Crystal	Symmetry	System	Method	Calculated band gap [eV]
Au₃SnSb₂ (100) surface	I4/mmm, no. 139	8.0 Å film	vdW-DF2	0.00
Pt2PdGe4	R-3m	(11-20) surface, 9.9 Å film	LDA	0.00
MgBe₂S₃	Cc, no. 9	-	evGW0@PBEsol	4.40
MnSb2	Pa-3	(001) surface, 9.7 Å film	HSE06	0.00
V₃WCr (001) surface	C2/m, no. 12	17.5 Å film	r2SCAN	0.00
YAu₂In	-	thin film exposing the (110) face, about 7 Å thick	HSE06	0.00
MgZrO₃ (101̄1) surface	R3̄, no. 148	8.8 Å film	HSE06	5.34
Tl₂InN₃O₆	C2, no. 5	-	DD-RSH-CAM	3.19
Sc₆Cd₅Si	Cmmm, no. 65	-	LDA	0.00
Sr4O3F2	C2/m	(110) surface, 10.2 Å film	HSE12	3.34
In₄PAs₃ (112̄0) surface	R3̄m, no. 166	7.9 Å film	r2SCAN	0.00
Ti₃In (100) surface	I4/mmm, no. 139	4.0 Å film	vdW-DF3-opt2	0.00
Pt₄AuCu	P4/mmm, no. 123	-	AM05	0.00
BaAg₂BiAs (100) surface	P4/nmm, no. 129	4.7 Å film	r2SCAN	0.00
Ni₂ZrGe₂ (100) surface	P4/nmm, no. 129	7.6 Å film	HSE06	0.00
Pb3Sn3SeTe5	P2/m	(110) surface, 11.6 Å film	MS2	0.28
Ca₂Ag (110) surface	Pnma, no. 62	7.1 Å film	r2SCAN	0.00
In₄S₃Se₃	Pm, no. 6	-	sX-LDA	0.88
YZnRhGe₂ (100) surface	I4̄m2, no. 119	4.0 Å film	LDA	0.00
Ti3Cu2O	P4132	(001) surface, 5.0 Å film	BEEF-vdW	0.00
Cd₄OSe₃	Pmn2₁, no. 31	-	HSE06	1.22
VTi₃C₃N (112̄0) surface	R3m, no. 160	6.0 Å film	LDA	0.00
SrCaSe₂S₂	Pnc2, no. 30	-	GLLB-SC	1.86
K₂AgAuZrTe₄	C222, no. 21	-	revTPSS	1.35